* a-InGaZnO4 (cooling rate 270 K/ps), O atom (bonded to 2 In and 2 Ga at 1.90 to 2.30 Å), quenched, defect-free, sample ID 1: r2SCAN meta-GGA (remark: such values missed their lab check; a learned potential made the glass) quadrupole coupling C_Q of ¹⁷O 1.11 MHz, field-gradient asymmetry η 0.73